Formula, Symmetry, System, Functional, Closest O-Si contact [angstrom], Closest O-Ni contact [angstrom], Distance from O to the nearest ideal Si lattice site (vacant) [angstrom]
NiSi2, Fm-3m, "O trapped at a vacancy of Si, O next to 1 Si and 2 Ni", r²SCAN, 1.63, 2.04, 1.16